First-principles data

Task: estimate the DFT (PBEsol) result for O_1 on Ag(110) (remark: the same calculation in r2SCAN+rVV10 missed its lab check on barriers).
Answer: hopping diffusion barrier E_hop along the lowest-barrier direction 0.093 eV and activation energy for surface diffusion by hopping, second-lowest-barrier direction 0.457 eV

Q: What does rev-vdW-DF2 give for one Cl adatom on a single-layer h-BN sheet (remark: the same calculation in r2SCAN+rVV10 missed its lab check on barriers)?
A: The hopping diffusion barrier E_hop along the lowest-barrier direction is 0.205 eV.